Calculated properties

According to ωB97M-V/SMD//B3LYP-D4, aqueous Zr-O scission with HF as the etching species (Zr(OH)3-OZr(OH)3 cluster for ZrO2) (4 further explicit waters, etchant at 1 mol/L, a path on which the metal first binds the new group) (remark: this method missed its lab check; includes the metal's uptake of water; the metal may hold too few waters; forms with a further bridge, which can be much lower, were left out) has a relative electronic energy of the third intermediate, uncleaved bond and a newly bound group other than H2O on the metal, referenced to the infinitely separated reactants of -173.5 kJ mol⁻¹, an electronic energy ΔE of transition state 4 (Zr–O bond rupture) referenced to the free reactants of -164.1 kJ mol⁻¹ and an Eel(product complex) − Eel(separated reactants) of -187.1 kJ mol⁻¹. According to r²SCAN on HSE06 geometries, a zinc-for-aluminum substitution neighboring a magnesium-for-aluminum substitution in α-Al2O3 (space group No. 167) (charge 0, spin 1, about C1 symmetry, nucleus: O with 2 Al at 1.84 to 1.93 Å, 1 Mg at 1.99 Å and 1 Zn at 2.24 Å, with the most spin) (remark: in a test radical the isotropic part was over 25% off the all-electron value) has a ¹⁷O isotropic hyperfine coupling constant of -33.2 MHz and an A_dip(¹⁷O) (A∥ = A_iso + 2A_dip) of -43.4 MHz. According to r2SCAN, interstitial boron in VSi2 (vanadium silicide) (space group No. 180) (under 1 bar each of B2H6 and H2, if no compound forms) (remark: not checked against measurements; beyond the dilute limit, so only a formal value) has a log₁₀ solubility of B (B/host atomic ratio) at 800 °C of -1.3. At the ωB97M-V/SMD//B3LYP-D4 level, Si–N bond cleavage by H3PO4 together with H3O⁺ in the silicon nitride cluster model Si(NHSiH3)(NH2)2-NH2 in aqueous solution (3 further explicit waters, etchant at 1 mol/L, its parts already together, an alternative to the lowest path found, associative path) (remark: this method missed its lab check; ωB97M-V's Si-N barriers are far below those from measured etch rates) shows a Gibbs free energy of activation ΔG‡ at 25 °C for the greatest climb from the reactants or any previously reached minimum of 39.4 kJ mol⁻¹. At the RPBE level, an isolated Ta adatom on the bare NiAl(110) surface (remark: the same calculation in r2SCAN+rVV10 missed its lab check on barriers) shows a hopping barrier along the easiest diffusion direction of 0.733 eV and an adatom migration barrier for hopping in the second most favorable direction of 0.926 eV. At the r²SCAN on r²SCAN+rVV10 geometries level, a Cl atom (in Cl4W; bonded to W) of reacted WCl6 (split into Cl4W (on Ru) and 2 × Cl (on Ru)) on clean Ru(0001) (coverage 0.99 per nm²) (remark: other products may be lower) shows an initial-state Bader charge of Cl (no core hole) of -0.51 e, a Bader charge of Cl with the core hole (hole charge included) of 0.02 e and a screening electrons gained by the adsorbate with the core hole (Bader count, which overstates charge transfer) of 0.89. At the r²SCAN+rVV10 level, the reaction SiH(NMe2)3 → SiH(NMe2)2* + NMe2* (dissociative adsorption) on bare β-Si3N4(0001) (1.50 nm² cell) shows a vacuum-aligned highest occupied eigenvalue of the initial slab of -6.21 eV, an E_LUMO of the slab vs. vacuum (before the step) of -3.34 eV and a transition-state shift in the cell's outward dipole with respect to the surface before the reaction step of 1.31 e Å. At the LAK on r²SCAN geometries level, 4H-SiC (P63mc) doped with vanadium to 3.0×10²¹ cm⁻³ (6.25% of the silicon sites) (periodic array of neutral dopants, site beside 4 C (quasi-cubic), at the undoped r2SCAN lattice, no spin-orbit coupling) (remark: not checked against measurements) shows a computed mean position of the lowest impurity band in the majority spin channel within the gap above E_VBM of 1.57 eV, a computed lower edge of the lowest majority-spin in-gap impurity band relative to the VBM of 1.50 eV, a computed top of the lowest majority-spin impurity band in the gap above the valence band edge of 1.68 eV, a fractional occupation of the lowest-energy majority-spin impurity band in the gap of 89 %, a percentage of the lowest majority-spin impurity band in the gap residing on V of 85 % and a fraction on the neighbours of V of the lowest majority-spin impurity band in the gap of 3 %. At the r²SCAN+rVV10//rev-vdW-DF2 level, the reaction Al(CH3)2ClI* + Cu* → Al(CH3)ClI* + Cu(CH3)* on Al/Cu-terminated θ-CuAl2(101) (remark: this method puts whole depositions too far uphill) shows a reaction energy E_rxn, non-interacting separate adsorbates of -0.29 eV. According to ωB97X-D3(BJ), the gas-phase addition WO2Cl2 + SiCl(CH3)3 → WO(Si(CH3)3(O))Cl3 has a Hirshfeld partial charge on the W atom of the first reactant of 0.78 e, a r(Si-Cl) for the reacting bond of reactant 2 of 2.08 angstrom, a Mayer bond index for the Si-Cl bond that reacts in the second reactant of 1.09 and a Hirshfeld (stockholder) charge of silicon in the second reactant of 0.39 e. At the r2SCAN level, an In atom (bonded to 5 O; to 6 O without the defect; 2.51 Å from the defect) at an O vacancy with one H 3.4 Å away (charge -1; as H on metal; the missing O was bonded to 2 In, 1 Ga and 1 Zn; the metals nearest to the vacant site are In at 1.9 Å, In at 1.9 Å, In at 2.5 Å, Zn at 2.5 Å and Ga at 3.3 Å) in amorphous multicomponent oxide with In, Ga and Zn cations in a mole ratio of 3:1:1 (remark: not checked against measurements; a learned potential made the glass; metals trap two of the electrons, and in HSE06 such forms are almost never as stable as charge +1; without the cell's charged background, about 0.2 eV higher per unit of positive charge; with the core hole its sign may differ) shows an In 1s BE shift (initial state only) vs. mean In BE of the defect-free film of -0.04 eV and an initial-state contribution to the In 1s binding energy shift, referenced to the same atom with no defect present of -0.19 eV. At the transition-state theory on PBEsol level, one Ag adatom at the A step of Ti(0001), the step with a square microfacet (remark: the same calculation in r2SCAN+rVV10 missed its lab check on barriers) shows a single-path hop rate of a step-attached adatom along the step foot at 25 °C of 3.2e+08 s⁻¹, a single-path hop rate of a step-attached adatom along the step foot at 100 °C of 1.9e+09 s⁻¹, a single-path hop rate of a step-attached adatom along the step foot at 250 °C of 1.4e+10 s⁻¹ and a single-path hop rate of a step-attached adatom along the step foot at 400 °C of 4.1e+10 s⁻¹. According to r2SCAN, magnesium diffusing by the vacancy mechanism in Ni2Si (nickel silicide) (space group No. 62) (on Ni's site, paired with a vacancy of Ni, axes b < a < c) (remark: not checked against measurements; activation energies built on it missed their lab check) has a diffusion barrier along [100] of 1.59 eV, an in-plane (001) migration barrier, upper bound of 1.64 eV, an upper limit on the migration energy for diffusion in all three dimensions of 1.95 eV and a highest saddle-point energy for solute jumps, relative to the most stable solute–vacancy pair of 1.40 eV. According to ωB97M-V/SMD//B3LYP-D4, the second transition state in the aqueous cleavage of the Si-Si bond of Si(NH2)3-SiH3 (a cluster model of silicon-rich nitride) by water (3 further explicit waters, in pure water, associative path; at this point: Si-Si breaks) has a Wiberg index of the scissile Si–Si bond to the leaving group of 0.17, a central Si atomic charge (IAO) of 1.77 e and a charge of the departing Si atom in the intrinsic atomic orbital basis of -0.28 e. According to rev-vdW-DF2 with HSE06 band edges, a strontium-for-antimony substitution in tellurantimony (Sb2Te3) (with the pure elements as reservoirs) (remark: an unsure finite-size correction; not checked against measurements) has a formation energy with the Fermi level at midgap of -2.88 eV and a q minimizing the formation energy E_f(q) at EF = Eg/2 above the VBM of -1 e. According to PBEsol, Y-Ta co-doped Pbcn HfO2 (6.25 cat.% Y, 6.25 cat.% Ta) (clamped to the polar phase's (001) plane at 0% biaxial strain, in its own lowest orientation, one quasi-random Hf28Y2Ta2O64 cell) (remark: not checked against measurements) has a total energy relative to the ferroelectric orthorhombic (Pca2_1) film of 73.1 meV per formula unit.